Q: What does HISS give for Vac_Ga-Sc_Ga in wurtzite gallium mononitride (spin-polarized, total moment 2 μB at charge state -1 and 1 μB at charge state -2) (remark: such values missed their lab check)?
A: The PL band width W(0 K) for electron capture by the -1 state is 0.45 eV and the photoluminescence linewidth at 0 K for recombination of a valence-band hole with the defect in charge state -2 is 0.43 eV.

Task: estimate the HISS result for P_N in β-trisilicon tetranitride (at the N site with 3 Si neighbors (average distance 1.74 Å), spin moment 1 μB in the -1 charge state and 0 μB in the -2 charge state, with the -2 charge state in a metastable structure) (remark: one charge is never the lowest (negative U); such values missed their lab check).
Answer: photoluminescence linewidth at 0 K for recombination of a valence-band hole with the defect in charge state -2 0.81 eV

Q: What does DD-r2SCAN give for As_Si in α-quartz silicon(IV) oxide (spin-polarized, total moment 1 μB at charge state 0 and 0 μB at charge state -1) (remark: one charge is never the lowest (negative U); such values missed their lab check)?
A: The PL band width W(0 K) for electron capture by the 0 state is 0.76 eV and the photoluminescence linewidth at 0 K for recombination of a valence-band hole with the defect in charge state -1 is 0.67 eV.

Q: What does r2SCAN give for Rh_Hf in monoclinic hafnium(IV) oxide (spin-polarized, total moment 2 μB at charge state +1 and 1 μB at charge state 0) (remark: the spin is unsure; such values missed their lab check)?
A: The PL band width W(0 K) for electron capture by the +1 state is 0.44 eV.

Task: estimate the r2SCAN result for Ag on Si's site in diamond cubic Si (Fd-3m) (net spin 1 μB at charge 0 and 2 μB at charge -1) (remark: the spin is unsure; such values missed their lab check).
Answer: PL band width W(0 K) for electron capture by the 0 state 0.05 eV and photoluminescence linewidth at 0 K for recombination of a valence-band hole with the defect in charge state -1 0.06 eV

Task: estimate the DD-r2SCAN result for Cd on Al's site in alpha-Al2O3 (R-3c) (net spin 2 μB at charge +1 and 1 μB at charge 0) (remark: such values missed their lab check).
Answer: PL band width W(0 K) for electron capture by the +1 state 0.59 eV and photoluminescence linewidth at 0 K for recombination of a valence-band hole with the defect in charge state 0 0.55 eV

Q: What does HISS give for Te_O in monoclinic gallium sesquioxide (O sublattice position coordinated by 3 Ga atoms, mean separation 1.91 Å, total spin magnetization 1 μB (charge state +5), 0 μB (charge state +4)) (remark: it has rearranged away from the named sites; one charge is never the lowest (negative U); the same atoms are lower as another defect; an unsure charge correction; such values missed their lab check)?
A: The PL band width W(0 K) for electron capture by the +5 state is 0.48 eV.

Task: estimate the HSE06 result for Sc_Si in 4H-carborundum (Si(k) site, total magnetization 1 μ_B (q = 0) and 0 μ_B (q = -1)) (remark: such values missed their lab check).
Answer: PL band width W(0 K) for electron capture by the 0 state 0.40 eV